Computed values

nickel beryllium silicide Ni3Be2Si in No. 164, (10-11)-oriented surface, spin-restricted; r2SCAN+rVV10; surface energy γ 2.47 J m⁻²
Ag2CdSnSe2S2 in C2, (130) surface; r²SCAN; surface energy γ 0.43 J m⁻²
scandium titanium nitride Sc8TiN6 in No. 148, (01-18)-oriented surface; r²SCAN; surface energy γ 2.22 J m⁻²
iron nickel boride Fe2NiB in No. 82, (211)-oriented surface; r²SCAN; surface energy γ 2.61 J m⁻²